Simulation summary

compound & symmetry & system & functional & remark & isotropic ¹⁷⁷Hf hyperfine coupling a [MHz] & axial ¹⁷⁷Hf hyperfine coupling b (A∥ = a + 2b) [MHz] \\
\hline
o-HfO$_{2}$ & Pca2$_{1}$, no. 29 & Si-on-Hf substitution, charge -1, spin 1/2, about C1 symmetry, nucleus: Hf with 7 O at 2.10 to 2.25 Å, 3.28 Å from the atom with the most spin & hybrid DFT (HSE06) & the electron may be partly the host's own; the isotropic part lacks core polarization & 10.8 & 0.79 \\